Computed values

According to rev-vdW-DF2//r2SCAN+rVV10, the etch step (*Si)2(*SiH)GeH + F2(g) → (*Si)(*SiH)GeHF + *SiF (F2 breaking the Ge-Si back bond) on Si0.5Ge0.5(100)-(2×1), with one H on each dimer atom (one Ge at the site coordinated before the step to H at 1.54 Å and Si at 2.40, 2.41 and 2.44 Å, 1.22 nm² simulation cell) (remark: not checked against measurements; one random arrangement of the alloy) has a product energy with respect to the separated reactants of -5.87 eV.
At the RPBE//rev-vdW-DF2 level, the surface reaction SiCl3_ads → SiCl2_ads + Cl_ads on single-crystal Mo(110) (remark: not checked against measurements) shows a ΔE_rxn (species adsorbed separately) of -0.64 eV.